{"compound": "tetragonal Al5Ni4Nb", "space_group": "P4/mmm, No. 123", "system": "(101) surface plane, 8.4 Å film", "method": "DFT-HSE06", "work function [eV]": 4.28}
{"compound": "monoclinic Pd2AsTe", "space_group": "P21/c, No. 14", "system": "(100) surface plane, 8.1 Å film", "method": "r2SCAN+D3(BJ)", "work function [eV]": 4.75}